DFT results

[r²SCAN] AlP (F-43m), perfect screw dislocation, Burgers vector 1/2⟨110⟩, line along ⟨110⟩, core structure: glide set, reconstructed with a double period, dipole array with cores 19 Å apart (remark: not checked against measurements): minimum bond angle at the core = 91 °, maximum bond angle at the dislocation core = 127 °, lowest Voronoi volume change per atom with respect to the bulk, dislocation core = -4.3 %, max. ΔV/V_bulk of the atomic Voronoi cells at the core = 10.2 %
[r²SCAN] silicon carbide (SiC) (F4̄3m, No. 216), Frank partial bounding an extrinsic stacking fault, Burgers vector 1/3⟨111⟩, line along ⟨110⟩, fault plane (111), lowest core structure found, dipole array with cores 15 Å apart (remark: not checked against measurements; the cell has little or no gap, so it may not be converged): minimum bond angle at the C core = 87 °, upper limit of the bond-angle range at the C core = 143 °
[r²SCAN] carbon (C) (Fd3̄m, No. 227), 90-degree Shockley partial, Burgers vector 1/6⟨112⟩, line along ⟨110⟩, glide plane (111), core structure: glide set, with the double-period reconstruction, dipole array with cores 12 Å apart (remark: not checked against measurements): minimum bond angle at the core = 94 °, maximum bond angle at the dislocation core = 133 °, lowest Voronoi volume change per atom with respect to the bulk, dislocation core = -7.9 %, max. ΔV/V_bulk of the atomic Voronoi cells at the core = 11.8 %
[r²SCAN] zinc selenide (ZnSe) (F4̄3m, No. 216), intrinsic Frank partial, Burgers vector 1/3⟨111⟩, line along ⟨110⟩, fault plane (111), lowest core structure found, dipole array with cores 17 Å apart (remark: not checked against measurements): minimum bond angle at the Zn core = 59 °, upper limit of the bond-angle range at the Zn core = 147 °, lowest Voronoi volume change per atom with respect to the bulk, Zn core = -8.7 %, maximum change in atomic Voronoi volume relative to bulk at the Zn core = 24.4 %
[r²SCAN] zinc sulfide (ZnS) (F4̄3m, No. 216), 90-degree Shockley partial, Burgers vector 1/6⟨112⟩, line along ⟨110⟩, glide plane (111), core structure: glide set, unreconstructed, dipole array with cores 18 Å apart (remark: not checked against measurements): minimum bond angle at the S core = 98 °, upper limit of the bond-angle range at the S core = 120 °, lowest Voronoi volume change per atom with respect to the bulk, S core = -3.2 %, maximum change in atomic Voronoi volume relative to bulk at the S core = 7.9 %
[r²SCAN] BN (F-43m), 90° Shockley partial, Burgers vector 1/6⟨112⟩, line along ⟨110⟩, glide plane (111), lowest core structure found, dipole array with cores 12 Å apart (remark: not checked against measurements): minimum bond angle at the N core = 100 °, upper limit of the bond-angle range at the N core = 120 °, lowest Voronoi volume change per atom with respect to the bulk, N core = -5.6 %, maximum change in atomic Voronoi volume relative to bulk at the N core = 11.0 %
[r²SCAN] indium arsenide (InAs) (F4̄3m, No. 216), 90-degree Shockley partial, Burgers vector 1/6⟨112⟩, line along ⟨110⟩, glide plane (111), core structure: glide set, with the double-period reconstruction, dipole array with cores 21 Å apart (remark: not checked against measurements): minimum bond angle at the In core = 93 °, upper limit of the bond-angle range at the In core = 139 °, lowest Voronoi volume change per atom with respect to the bulk, In core = -4.3 %, maximum change in atomic Voronoi volume relative to bulk at the In core = 7.2 %
[r²SCAN] zinc oxide (ZnO) (P6₃mc, No. 186), 90° Shockley partial dislocation on the basal plane, Burgers vector 1/3⟨1-100⟩, line along ⟨11-20⟩, glide plane (0001), core structure: glide set, unreconstructed, dipole array with cores 15 Å apart (remark: not checked against measurements; the cell has little or no gap, so it may not be converged): minimum bond angle at the O core = 97 °, upper limit of the bond-angle range at the O core = 122 °